With SevenNet-l3i5+D3(BJ) (machine-learned potential), we obtain for monoclinic C4H4N6O5 in P21/c an energy of formation of -0.21 eV/atom. With DFT-PBEsol, we obtain for tetragonal Ta3Mo4 in I4/mmm an energy of formation of -0.19 eV/atom. With DFT (LDA), we obtain for tetragonal Na4UO5 in I4/m (remark: doubtful: it includes the strain energy of another functional's geometry) an energy of formation of -2.60 eV/atom. When it is measured, the formation enthalpy is -2457 kJ/mol (298.15 K, solution calorimetry). Calculations on HfTiZr2Se2Te6 in P1 with OFR2 (remark: doubtful: it includes the strain energy of another functional's geometry) yield an energy of formation of -1.03 eV/atom. Calculations on tetragonal URh2Ge2 in P4/nmm with MS-B86bl (remark: not the ground state; doubtful: it includes the strain energy of another functional's geometry) yield an energy of formation of -0.53 eV/atom. Calculations on tetragonal dinickel phosphide in I4/mcm with SevenNet-0 (machine-learned potential) (remark: doubtful) yield an energy of formation of -0.42 eV/atom. Experiment gives Ni2P (P-62m) a formation enthalpy of -44.17 kcal/mol (298 K). Calculations on triclinic C7H10Se5 in P1 with DFT-r2SCAN (remark: doubtful: it includes the strain energy of another functional's geometry) yield an energy of formation of 0.07 eV/atom. Calculations on monoclinic Cu3Ag6In2 in C2/m with DFT-r2SCAN yield an energy of formation of 0.05 eV/atom.